Computed values

amorphous InGaZnO4, Zn atom (neighbours O at 1.89, 1.93, 2.02 and 2.20 Å; H at 1.75 Å; nearest metal Ga at 2.96 Å; 1.75 Å from the defect) at interstitial H (charge 0; as H on metal; nearest metals Zn at 1.8 Å, Zn at 2.3 Å, In at 3.2 Å, Ga at 3.2 Å and In at 3.3 Å); HSE06 on r²SCAN geometries (remark: a learned potential made the glass; the structure isn't a minimum in HSE06; this form is never the stable one in HSE06); s-orbital spin population in the atom's PAW sphere: -0.012 electrons; atomic p spin population (PAW sphere): 0.021 electrons; net spin of d character in the atom's projector augmented-wave sphere: 0.074 electrons